compound  symmetry  method  remark  formation energy [eV/atom]  observed
Mg$_8$ZnCdO$_{10}$  P2/m, no. 10  MACE-MPA-0 (machine-learned potential)  -  -2.5  -
rock-salt ScN  -  PBE  doubtful: it includes the strain energy of another functional's geometry  -1.9  formation enthalpy -284.5 kJ/mol (single crystal, 298 K)
B20 CoSi  P2$_1$3, no. 198  PBE  -  -0.6  formation enthalpy -24 kcal/mol (FeSi type)
NaW7  P-4m2  PET-OMAD-S (machine-learned potential)  -  0.6  -
GaAl7As4Sb4  Cm  PBE  doubtful: it includes the strain energy of another functional's geometry  -0.3  -
Mg3AsSb  Pmm2  optB88-vdW  doubtful: it includes the strain energy of another functional's geometry  -0.5  -
TiGeSi$_2$C$_2$Sn$_2$  P3m1, no. 156  PBEsol  doubtful: it includes the strain energy of another functional's geometry  0.6  -
HfO₁₀ScY₃Zr  Cm  r2SCAN  -  -3.9  -
Sn$_4$S$_5$Te$_2$Se  Cm, no. 8  MACE-MPA-0 (machine-learned potential)  -  -0.3  -
AuAg$_9$In$_2$  P4/mmm, no. 123  PW91  -  0.0  -
Ta$_2$NbN$_3$  P$\bar{6}$2m, no. 189  PET-OMat-S (machine-learned potential)  -  -1.2  -
In5GaAs6  Cm  PBE  -  -0.3  -
Mg$_2$Cd$_3$O$_5$  Cm, no. 8  MACE-MPA-0 (machine-learned potential)  -  -1.8  -
Na$_3$PN$_2$O$_6$  Imm2, no. 44  PBEsol  -  -1.2  -
La$_2$Ni$_4$SiGe$_3$  Amm2, no. 38  revPBE  doubtful: it includes the strain energy of another functional's geometry  -0.7  -
Sb$_4$SeTe$_5$  C2/m, no. 12  PET-OMAD-S (machine-learned potential)  -  -0.2  -